Simulation summary

When an isolated pair of neutral He and F atoms (lowest electronic state found, relative to the separate atoms) is calculated with scalar-relativistic ωB97M-V (remark: not checked against measurements), the interaction energy at a separation of 0.25 Å is 296.2 eV, the interaction energy at a separation of 0.3 Å is 191.8 eV, the interaction energy at a separation of 0.35 Å is 127.7 eV, the interaction energy at a separation of 0.4 Å is 87.16 eV, the interaction energy at a separation of 0.45 Å is 60.99 eV and the interaction energy at a separation of 0.5 Å is 43.85 eV.